Bi4Te4SeS (P2/m, No. 10)
functional: vdW-DF2
m_h* (harmonic average over directions): 0.221 mₑ
isotropic shear modulus μ (Hill approximation): 13.42 GPa
Young's modulus (Voigt–Reuss–Hill average): 33.82 GPa
Poisson's ratio ν_H in the Hill approximation: 0.260

Cs3LaIn2S6 (Cm)
functional: PBEsol
remark: doubtful
m_h* (harmonic average over directions): 1.610 mₑ

LiCuInAlSe4 (I-4)
functional: vdW-DF3-opt2
m_h* (harmonic average over directions): 0.498 mₑ
mixing energy relative to Cu2InAlSe4 and Li2InAlSe4 in the I-4 structure: 6.627 meV atom⁻¹

Zn4SSeTe2 (R3m, No. 160)
functional: LDA
remark: doubtful: the gap is so narrow that the bands may be inverted
m_h* (harmonic average over directions): 0.168 mₑ

HgMg4S5 (I-4m2, No. 119)
functional: r2SCAN+D4
m_h* (harmonic average over directions): 0.869 mₑ

Mg5SSe4 (R3m, No. 160)
functional: r2SCAN
m_h* (harmonic average over directions): 0.708 mₑ

BaCaLaNbO6 (Cm, No. 8)
functional: PBEsol
remark: doubtful
m_h* (harmonic average over directions): 1.432 mₑ

CaPb3Ga4O10 (P1, No. 1)
functional: PBEsol
m_h* (harmonic average over directions): 1.398 mₑ
isotropic shear modulus μ (Hill approximation): 46.52 GPa
Young's modulus (Voigt–Reuss–Hill average): 123.1 GPa
maximum zone-centre vibrational frequency of the computational cell: 739.3 cm^-1
mixing energy relative to Ca2Ga2O5 and Pb2Ga2O5 in the Ima2 structure: 3.071 meV atom⁻¹
Poisson's ratio ν_H in the Hill approximation: 0.323

CdAsO2Cl (P2_1/m, No. 11)
functional: r2SCAN+D4
m_h* (harmonic average over directions): 1.477 mₑ

Na4HCl2Br (P2/m, No. 10)
functional: vdW-DF-cx
m_h* (harmonic average over directions): 2.034 mₑ

Ca2ZrPbO6 (R3, No. 146)
functional: WC
remark: doubtful
m_h* (harmonic average over directions): 2.346 mₑ

CaPbCdO2Cl2 (Cm)
functional: PBEsol
remark: doubtful
m_h* (harmonic average over directions): 0.956 mₑ

WMo2STe2Se3 (Cm, No. 8)
functional: r2SCAN+rVV10
m_h* (harmonic average over directions): 1.043 mₑ
maximum zone-centre vibrational frequency of the computational cell: 385.1 cm^-1
mixing energy relative to WMo2SSe5 and WMo2STe5 in the Cm structure: 2.831 meV atom⁻¹

BeCd2Zn3Te6 (P3m1, No. 156)
functional: GLLB-SC
m_h* (harmonic average over directions): 0.315 mₑ

LaTeO (I4/mmm, No. 139)
functional: r2SCAN
m_h* (harmonic average over directions): 0.550 mₑ

CaMgIn2I6 (Pm)
functional: mBJ
m_h* (harmonic average over directions): 0.814 mₑ